Calculated properties

At the r2SCAN level, Li2STe3Tl2 (C2) shows an avg. NN distance at the Tl site (4 neighbors) of 2.797 Å.